Computed values

| crystal | symmetry | case | theory | γ$_{surf}$ [J/m^2] |
|---|---|---|---|---|
| (1 1 0) monoclinic AlAuS$_{2}$ surface | #13 | thickness t = 9.4 Å | PET-OMAD-S (machine-learned potential) | 0.7 |